Within r2SCAN, Ac2 Ag1 O8 Os1 (space group P-1) is found to have an Os NQCC (absolute value) of 516 MHz and a highest nuclear quadrupole resonance frequency of osmium of 265 MHz.

Au1 Bi1 Cl6 Tl2 (space group P1) was studied in r2SCAN+rVV10, where its Au NQCC (absolute value) equals 453 MHz and its highest nuclear quadrupole resonance frequency of gold equals 228 MHz.

F8 Hg2 Rb1 (space group P-1) was studied in r2SCAN, where its Hg NQCC (absolute value) equals 138 MHz and its highest nuclear quadrupole resonance frequency of mercury equals 69.4 MHz.

Within r2SCAN, Au1 Sr1 Zn1 (space group C2/m) is found to have an Au NQCC (absolute value) of 151 MHz and a highest nuclear quadrupole resonance frequency of gold of 77.9 MHz.

Within r2SCAN, Au2 Pd3 Zr1 (space group Cmmm) is found to have an Au NQCC (absolute value) of 140 MHz and a highest nuclear quadrupole resonance frequency of gold of 70.0 MHz.

Within r2SCAN+rVV10, ordered KMg0.5Hg0.5I3 (space group P1) is found to have a Hg NQCC (absolute value) of 275 MHz and a highest nuclear quadrupole resonance frequency of mercury of 144 MHz.

Within r2SCAN, Ir1 Li1 O6 Sr3 (space group C2/c) is found to have an Ir NQCC (absolute value) of 464 MHz and a highest nuclear quadrupole resonance frequency of iridium of 234 MHz.

Ca2 Ir3 O8 (space group R-3m) was studied in r2SCAN, where its Ir NQCC (absolute value) equals 274 MHz and its highest nuclear quadrupole resonance frequency of iridium equals 137 MHz.

Within r2SCAN, Au1 Ba1 Sn4 (space group Cmcm) is found to have an Au NQCC (absolute value) of 76.9 MHz and a highest nuclear quadrupole resonance frequency of gold of 39.1 MHz.

Within r2SCAN, Ir1 Ni1 Rh4 (space group Cmc2_1) is found to have an Ir NQCC (absolute value) of 52.9 MHz and a highest nuclear quadrupole resonance frequency of iridium of 29.7 MHz.

Ir2 Na2 Pt1 S6 (space group C2/m) was studied in r2SCAN, where its Ir NQCC (absolute value) equals 218 MHz and its highest nuclear quadrupole resonance frequency of iridium equals 110 MHz.

Within r2SCAN, V2IrPd (space group P4/mmm) is found to have an Ir NQCC (absolute value) of 160 MHz and a highest nuclear quadrupole resonance frequency of iridium of 79.9 MHz.

Within r2SCAN, Au1 Ba2 Ge3 In4 (space group P-4m2) is found to have an Au NQCC (absolute value) of 210 MHz and a highest nuclear quadrupole resonance frequency of gold of 105 MHz.

Within r2SCAN, Au1 Nb2 Ru1 (space group P4/mmm) is found to have a Ru NQCC (absolute value) of 15.0 MHz, a highest nuclear quadrupole resonance frequency of ruthenium of 4.51 MHz, a gold electric field gradient (Vzz) of -4.51 ×10²¹ V/m², a quadrupole asymmetry parameter for gold of 0.00, an Au NQCC (absolute value) of 59.6 MHz and a highest nuclear quadrupole resonance frequency of gold of 29.8 MHz.

Within r2SCAN, Ag3 Au2 Cu2 (space group Cmmm) is found to have an Au NQCC (absolute value) of 180 MHz and a highest nuclear quadrupole resonance frequency of gold of 90.5 MHz.

ordered Ta2.5Nb0.5Ir (space group P-4m2) was studied in r2SCAN, where its Ir NQCC (absolute value) equals 41.2 MHz and its highest nuclear quadrupole resonance frequency of iridium equals 22.4 MHz.

Within r2SCAN, Sr2Rh4AuSn3 (space group P-4m2) is found to have an Au NQCC (absolute value) of 10.1 MHz and a highest nuclear quadrupole resonance frequency of gold of 5.05 MHz.

BiAuTe2 (space group R-3m) was studied in r2SCAN+rVV10, where its Au NQCC (absolute value) equals 517 MHz and its highest nuclear quadrupole resonance frequency of gold equals 259 MHz.

Ir1 Ni3 (space group P6_3/mmc) was studied in r2SCAN, where its Ir NQCC (absolute value) equals 20.5 MHz and its highest nuclear quadrupole resonance frequency of iridium equals 10.2 MHz.

Ir1 La1 Si3 (space group I4mm) was studied in r2SCAN, where its Ir NQCC (absolute value) equals 212 MHz and its highest nuclear quadrupole resonance frequency of iridium equals 106 MHz.

Within r2SCAN, Au1 Ba1 In1 Sn2 (space group I4mm) is found to have an Au NQCC (absolute value) of 82.1 MHz and a highest nuclear quadrupole resonance frequency of gold of 41.0 MHz.

Ir1 Mg2 Rh9 (space group P4/mmm) was studied in r2SCAN, where its Ir NQCC (absolute value) equals 51.4 MHz and its highest nuclear quadrupole resonance frequency of iridium equals 25.7 MHz.

Within r2SCAN, Hf2CuAu (space group P4mm) is found to have an Au NQCC (absolute value) of 184 MHz and a highest nuclear quadrupole resonance frequency of gold of 91.9 MHz.

B2 Ir3 Lu1 (space group P6/mmm) was studied in r2SCAN, where its Ir NQCC (absolute value) equals 344 MHz, its highest nuclear quadrupole resonance frequency of iridium equals 179 MHz, its boron electric field gradient (Vzz) equals -0.35 ×10²¹ V/m², its B NQCC (absolute value) equals 0.346 MHz and its highest nuclear quadrupole resonance frequency of boron equals 0.173 MHz.